DFT results

[DD-RSH-CAM, with the vacuum from r2SCAN] rhombohedral copper scandium oxide, (01-12) facet: ionization energy (IE) calculated with the DD-RSH-CAM hybrid functional = 6.00 eV, DD-RSH-CAM electron affinity = 1.35 eV
[r2SCAN+rVV10] PbSn(BO3)2 in R-3: magnetic moment per atom = 0.00 μB/atom
[r2SCAN meta-GGA] CaSm4Pd2Sb in I4/mcm: formation energy from the elements = -0.83 eV per atom
[r2SCAN+rVV10] AlTeI in Pnnm: volume per atom = 36.0 Å3/atom
[r2SCAN+rVV10] Li4TaO4F in C2/m: calculated E_gap = 3.44 eV
[r2SCAN meta-GGA] Si: the Si(001) surface with 1 Ge, 1 P and 3 H added, structure 6cfb13: energy difference ΔE with respect to the starting configuration = -3.02 eV
[r2SCAN+U] double perovskite Ba2MnMoO6 in Fm-3m, neutral O vacancy defect (VO): M_tot(with vacancy) − M_tot(pristine) = 0.00 μ_B
[r2SCAN+rVV10] CsNaS2 in P6_3/mmc: magnetic moment per atom = 0.00 μB/atom
[r2SCAN meta-GGA] Y2AlSi2 in Immm, (011) facet: γ_surf = 1.23 J m⁻²
[r2SCAN+rVV10] Tl2Cu2ThSe4 in C2/m: magnetic moment per atom = 0.00 μB/atom
[r2SCAN meta-GGA] AcHfN2 in R-3m: calculated E_gap = 0.00 eV
[r2SCAN meta-GGA] HoWSiB2 in P2_1/m, interstitial H (H_i) (remark: 4f moments left out): H binding energy (one added atom) = -0.25 eV, volume change on inserting one H atom = 0.6 Å3, change in total magnetization of the cell upon insertion of one H atom = 0.00 μ_B